Computed values

We ran PBEsol on HSE06 geometries on Pd on Sn's site in rutile SnO2 (P42/mnm) (charge +1, spin 1/2, about C2v symmetry, nucleus: Sn with 6 O at 2.06 to 2.13 Å, 4.84 Å from the atom with the most spin) (remark: the isotropic part lacks core polarization) and found that its isotropic ¹¹⁹Sn hyperfine coupling a is 7.73 MHz and its axial ¹¹⁹Sn hyperfine coupling b (A∥ = a + 2b) is 0.14 MHz.